crystal, space group, functional, result
In2IrO6, P42/mnm, r²SCAN, electric field gradient (EFG) Vzz at iridium nuclei -38.8 ×10²¹ V/m²; EFG asymmetry (Ir) 0.55
PuPtHg, No. 63, r²SCAN, electric field gradient (EFG) Vzz at platinum nuclei 32.0 ×10²¹ V/m²; EFG asymmetry (Pt) 0.95; electric field gradient (EFG) Vzz at mercury nuclei -24.7 ×10²¹ V/m²; EFG asymmetry (Hg) 0.17; magnitude of the Hg quadrupole coupling constant 231 MHz; highest pure quadrupole resonance frequency of mercury 116 MHz
Ca2IrPtSn4, Amm2, r²SCAN, electric field gradient (EFG) Vzz at iridium nuclei -8.44 ×10²¹ V/m²; EFG asymmetry (Ir) 0.82; magnitude of the Ir quadrupole coupling constant 167 MHz; highest pure quadrupole resonance frequency of iridium 92.1 MHz; electric field gradient (EFG) Vzz at platinum nuclei -5.06 ×10²¹ V/m²; EFG asymmetry (Pt) 0.87
Na2AgHgCl5, No. 36, r2SCAN+rVV10, electric field gradient (EFG) Vzz at mercury nuclei -20.7 ×10²¹ V/m²; EFG asymmetry (Hg) 0.00; magnitude of the Hg quadrupole coupling constant 194 MHz; highest pure quadrupole resonance frequency of mercury 97.0 MHz
Y4Ag, No. 139, r²SCAN, electric field gradient (EFG) Vzz at silver nuclei -0.92 ×10²¹ V/m²; EFG asymmetry (Ag) 0.32
NiAu2Zn2, No. 12, r²SCAN, electric field gradient (EFG) Vzz at gold nuclei -6.32 ×10²¹ V/m²; EFG asymmetry (Au) 0.18
Li2HgSnSe4, No. 121, r2SCAN+rVV10, electric field gradient (EFG) Vzz at mercury nuclei 4.72 ×10²¹ V/m²; EFG asymmetry (Hg) 0.00
IrI4, No. 12, r2SCAN+rVV10, electric field gradient (EFG) Vzz at iridium nuclei 4.24 ×10²¹ V/m²; EFG asymmetry (Ir) 0.53; magnitude of the Ir quadrupole coupling constant 83.7 MHz; highest pure quadrupole resonance frequency of iridium 43.7 MHz
YAuP2, No. 129, r²SCAN, electric field gradient (EFG) Vzz at gold nuclei 7.84 ×10²¹ V/m²; EFG asymmetry (Au) 0.00; magnitude of the Au quadrupole coupling constant 104 MHz; highest pure quadrupole resonance frequency of gold 51.8 MHz
Nb3AuGa2, No. 65, r²SCAN, electric field gradient (EFG) Vzz at gold nuclei -29.0 ×10²¹ V/m²; EFG asymmetry (Au) 0.27; magnitude of the Au quadrupole coupling constant 383 MHz; highest pure quadrupole resonance frequency of gold 194 MHz
Ba2Ni2Ge, No. 166, r2SCAN+rVV10, electric field gradient (EFG) Vzz at barium nuclei -6.72 ×10²¹ V/m²; magnitude of the Ba quadrupole coupling constant 38.3 MHz; highest pure quadrupole resonance frequency of barium 19.2 MHz; electric field gradient (EFG) Vzz at nickel nuclei 3.72 ×10²¹ V/m²; magnitude of the Ni quadrupole coupling constant 14.6 MHz; highest pure quadrupole resonance frequency of nickel 7.29 MHz
ScFeOs, No. 74, r²SCAN, electric field gradient (EFG) Vzz at osmium nuclei -18.3 ×10²¹ V/m²; EFG asymmetry (Os) 0.32; magnitude of the Os quadrupole coupling constant 380 MHz; highest pure quadrupole resonance frequency of osmium 193 MHz
ordered Mg0.5Zn0.5Pt, No. 123, r²SCAN, electric field gradient (EFG) Vzz at platinum nuclei 19.3 ×10²¹ V/m²; EFG asymmetry (Pt) 0.00
CaPtSn2, No. 63, r²SCAN, electric field gradient (EFG) Vzz at platinum nuclei -6.20 ×10²¹ V/m²; EFG asymmetry (Pt) 0.43
Rb2AuVSe4, No. 70, r2SCAN+rVV10, electric field gradient (EFG) Vzz at gold nuclei -11.7 ×10²¹ V/m²; EFG asymmetry (Au) 0.15
CaPt4Si12, No. 204, r²SCAN, electric field gradient (EFG) Vzz at platinum nuclei 9.12 ×10²¹ V/m²; EFG asymmetry (Pt) 0.00
Sc8PtGa2, No. 12, r²SCAN, electric field gradient (EFG) Vzz at platinum nuclei -3.89 ×10²¹ V/m²; EFG asymmetry (Pt) 0.33
HgBr2, No. 164, r2SCAN+rVV10, electric field gradient (EFG) Vzz at mercury nuclei 1.39 ×10²¹ V/m²; EFG asymmetry (Hg) 0.00; magnitude of the Hg quadrupole coupling constant 13.0 MHz; highest pure quadrupole resonance frequency of mercury 6.52 MHz
La2ScCu, No. 99, r²SCAN, electric field gradient (EFG) Vzz at scandium nuclei 2.44 ×10²¹ V/m²; EFG asymmetry (Sc) 0.00; magnitude of the Sc quadrupole coupling constant 13.0 MHz; highest pure quadrupole resonance frequency of scandium 2.79 MHz; electric field gradient (EFG) Vzz at copper nuclei -0.83 ×10²¹ V/m²; EFG asymmetry (Cu) 0.00
Na2HgGaF8, No. 65, r²SCAN, electric field gradient (EFG) Vzz at mercury nuclei -5.47 ×10²¹ V/m²; EFG asymmetry (Hg) 0.45
Pt2AuAl, No. 123, r²SCAN, electric field gradient (EFG) Vzz at platinum nuclei -15.2 ×10²¹ V/m²; EFG asymmetry (Pt) 0.38; electric field gradient (EFG) Vzz at gold nuclei -15.2 ×10²¹ V/m²; EFG asymmetry (Au) 0.00; magnitude of the Au quadrupole coupling constant 200 MHz; highest pure quadrupole resonance frequency of gold 100 MHz
La2IrPdC, No. 123, r²SCAN, electric field gradient (EFG) Vzz at iridium nuclei -78.6 ×10²¹ V/m²; EFG asymmetry (Ir) 0.00
MnNiPdPt, No. 47, r²SCAN, electric field gradient (EFG) Vzz at platinum nuclei 4.72 ×10²¹ V/m²; EFG asymmetry (Pt) 0.40
AuScSnS3, No. 63, r²SCAN, electric field gradient (EFG) Vzz at gold nuclei -41.9 ×10²¹ V/m²; EFG asymmetry (Au) 0.03; magnitude of the Au quadrupole coupling constant 555 MHz; highest pure quadrupole resonance frequency of gold 277 MHz